Calculated properties

Within PBEsol, Sc3GaAl4N8 [Cm] (+1% biaxial strain in the (010) plane) is found to have a volume of 12.0 Å³/atom.

Within HSE06, KMgBiI6 [P312] is found to have a formation energy of -1.06 eV/atom.

LaLu$_2$TaO$_7$ [Cmcm] (under biaxial strain of +1.5% in the (001) plane, other dimensions fixed) was studied in r²SCAN, where its mean distance to the nearest neighbour equals 2.102 Å, its shortest distance from Ta to its first shell of neighbours equals 1.997 Å and its longest distance from Ta to its first shell of neighbours equals 2.003 Å.

C2H2N6O4 [P21/c] (at 4 GPa) was studied in EV93 (remark: doubtful), where its hole mass (harmonic mean over directions) equals 5.320 m_e.

YAu$_3$O$_6$ [P$\bar{1}$] (keeping the ScAu$_3$O$_6$ lattice) was studied in DD-PBE0, where its computed smallest direct gap equals 2.596 eV.

MnP-type MoAs [Pnma] was studied in rMS-RPBEl, where its density of states within about 0.2 eV of the Fermi level equals 0.543 states/eV per atom.

Mg$_3$CoAu$_2$ [P4/mmm] was studied in PBEsol, where its density of states within about 0.2 eV of the Fermi level equals 0.552 states/eV per atom, its shear modulus (Hill average) equals 40.16 GPa, its Young's modulus (Hill average) equals 106.0 GPa, its elastic constant C11 equals 134.2 GPa, its elastic constant C12 equals 73.18 GPa and its elastic constant C13 equals 88.30 GPa.

Ba$_2$PtNiSe$_6$ [Fm$\bar{3}$m] was studied in r2SCAN-L, where its density of states within about 0.2 eV of the Fermi level equals 0.980 states/eV per atom.

Within HSE06, a two-dimensional crystal of WMoS$_3$Se (uniaxially strained in-plane by +1%, normal to a shortest lattice vector) (remark: doubtful) is found to have an ionization potential of 6.29 eV.

Within optB88-vdW, BaSe$_2$Mo$_2$O$_{11}$ [Cmc2$_1$] (under biaxial strain of +2.25% in the (010) plane, other dimensions fixed) is found to have a computed smallest direct gap of 2.258 eV.

SrRuCoO$_6$ [P312] was studied in HSE06, where its largest spin moment on one atom equals 0.789 μB.

Within r²SCAN, W$_2$CoAg [Pmm2] (under 4 GPa pressure) is found to have a volume of 14.4 Å³/atom.

TiAgPtAl [I-4m2] was studied in r²SCAN, where its formation energy equals -0.62 eV/atom.

Within r²SCAN, In3BAs4 [Cm] (remark: doubtful: two programs disagree under PBEsol) is found to have a density of 5.589 g/cm³.

La$_3$Cu$_4$Sn$_4$ [I$\bar{4}$3m] was studied in PBEsol, where its formation energy equals -0.42 eV/atom.

FeAg$_2$CuO$_4$ [P2/m] (shear strain of +6.75% between the [010] and [001] directions) was studied in r²SCAN, where its magnetic moment equals 0.36 μB/atom.

Within MACE-MPA-0 (machine-learned potential), In$_6$AlGaP$_8$ [Amm2] is found to have a shear modulus (Hill average) of 32.25 GPa, a Young's modulus (Hill average) of 84.52 GPa, a Poisson's ratio (Hill average) of 0.310, a Vickers hardness (empirical estimate) of 4.870 GPa, a longitudinal speed of sound in a polycrystal of 5.238 km/s and a transverse speed of sound in a polycrystal of 2.747 km/s.

Hg$_2$SnS$_2$Te [I4/mmm] (under 3 GPa pressure) was studied in PBEsol, where its density of states within about 0.2 eV of the Fermi level equals 0.296 states/eV per atom.

Within PBEsol, PtCuNi [P3m1] is found to have a density of states within about 0.2 eV of the Fermi level of 1.249 states/eV per atom, a spin polarisation near the Fermi level of -44.17 % and a largest spin moment on one atom of 0.662 μB.

InGa$_6$P$_7$ [I$\bar{4}$m2] (under biaxial strain of +2% in the (110) plane) was studied in PBEsol, where its hole mass (harmonic mean over directions) equals 0.190 m_e, its energy relative to the unstrained cell equals 6.305 meV/atom and its mean in-plane stress, positive in tension equals 2.466 GPa.

Cd4GeSiO8 [P2/m] (on the lattice of Cd4SnSiO8) was studied in PBEsol, where its electron effective mass equals 0.14 m_e.

Within LDA (VWN), PdPbS4 [P2/m] is found to have a density of states within about 0.2 eV of the Fermi level of 0.352 states/eV per atom.

Zr2PtSi2 [Immm] was studied in PET-OMat-S (machine-learned potential), where its volume equals 17.1 Å³/atom.

Within evGW0@r2SCAN, K$_2$TeBrCl$_5$ [I4mm] (-2.4% strain applied along the [100] axis) is found to have a computed smallest direct gap of 4.437 eV.